DFT results

the reaction ring-C6* → chain-C6* on Mo(110), chain-C6: a chain of bare carbon atoms, ring-C6: a ring of bare carbon atoms / harmonic transition-state theory on RPBE//rev-vdW-DF2 (remark: the saddle has no imaginary mode on a rigid slab; the barrier may be too low, as DFT didn't follow the whole path) / log10(k_f/s⁻¹) at 200 °C: 5.7 / log10(k_f/s⁻¹) at 300 °C: 7.1 / log10(k_f/s⁻¹) at 400 °C: 8.0 / log10(k_rev/s⁻¹) at 300 °C: -3.7
reaction Me-amd* → CH3NC(CH2)NCH3* + H* on Ru(10-11), Me-amd: N,N'-dimethylacetamidinate / harmonic transition-state theory on r²SCAN+rVV10//rev-vdW-DF2 (remark: the same calculation in rev-vdW-DF2 missed its lab check on barriers) / log10(k_f/s⁻¹) at 200 °C: 7.5 / log10(k_f/s⁻¹) at 300 °C: 8.4 / log10(k_f/s⁻¹) at 400 °C: 9.1 / log10(k_rev/s⁻¹) at 300 °C, per site at unit coverages: 5.4